DFT results

## Cd3 S4 Te1 Zn2 in R3m, no. 160
PBEsol results
remark: doubtful: the gap is so narrow that the bands may be inverted
average electron effective mass: 0.10 m_0

## Al2 In3 P4 Sb1 in Imm2, no. 44
AM05 results
calculated E_gap: 0.47 eV

## CoB in Cmcm, +3.38% shear strain between [010] and [100]
MACE-MPA-0 (machine-learned potential) results
remark: without LO-TO splitting
highest phonon wavenumber at q = 0 (without LO–TO splitting): 669 cm-1

## Mn1 Mo2 S2 Se4 in P3m1, no. 156
HSE06 results
remark: not the ground state
net spin moment: 0.33 μB per atom